Computed values

an adlayer of Cp on Cu(111), 1.41 nm² cell by rev-vdW-DF2 => eΦ at an adsorbate coverage of 0.7 per nm² 4.54 eV, mean Bader charge per adsorbate at 0.7 per nm² -0.26 e, eΦ at an adsorbate coverage of 1.4 per nm² 4.23 eV, mean Bader charge per adsorbate at 1.4 per nm² -0.31 e, eΦ at an adsorbate coverage of 2.1 per nm² 4.02 eV, mean Bader charge per adsorbate at 2.1 per nm² -0.34 e
an adlayer of atomic Br on Si-terminated HfSi(210) (axes b < c < a), 1.07 nm² cell by rev-vdW-DF2 => eΦ at an adsorbate coverage of 3.7 per nm² 5.79 eV, mean Bader charge per adsorbate at 3.7 per nm² -0.53 e, eΦ at an adsorbate coverage of 5.6 per nm² 5.61 eV, mean Bader charge per adsorbate at 5.6 per nm² -0.53 e, eΦ at an adsorbate coverage of 6.5 per nm² 5.48 eV, mean Bader charge per adsorbate at 6.5 per nm² -0.53 e